DFT results

## SrLa₅Au₆ (#65), (100)-oriented surface, slab thickness = 7.9 Å
SG4 results
calculated E_g: 0.00 eV

## Hf2InB2 (Cmmm), (110) surface, 9.1 Å film
DFT (PBEsol) results
calculated E_g: 0.00 eV

## MgLaPd₂ (#166)
r2SCAN+rVV10 results
calculated E_g: 0.00 eV

## MgAu2F8 (C2/m), sheet, 2 layers
r2SCAN+rVV10 results
calculated E_g: 2.29 eV

## Fe₂PVO₇, (010)-oriented slab, t_film ≈ 8 Å, surface ∥ parent {11-20}_hex
HSE06 hybrid DFT results
calculated E_g: 1.79 eV

## ScZrSi (#129), (100)-oriented surface, slab thickness = 8.0 Å
DFT (PBEsol) results
calculated E_g: 0.00 eV

## Ag₂In₃ (#12), (100)-oriented surface, slab thickness = 4.5 Å
HSE06 hybrid DFT results
calculated E_g: 0.00 eV

## CrSb₃S₈ (#166)
DFT-LDA results
calculated E_g: 0.00 eV

## TiPd₄Al₃ (#166), (112̄0)-oriented surface, slab thickness = 6.5 Å
HSE06 hybrid DFT results
calculated E_g: 0.00 eV

## Fe₆ZrGe₄ (#166), (0001)-oriented surface, slab thickness = 6.6 Å
r2SCAN meta-GGA results
remark: not the ground state
calculated E_g: 0.00 eV

## BeMgGe2N4 (Ama2)
DFT-LDA results
calculated E_g: 1.80 eV

## MgNi (#194), (101̄0)-oriented surface, slab thickness = 8.6 Å
HSE06 hybrid DFT results
calculated E_g: 0.00 eV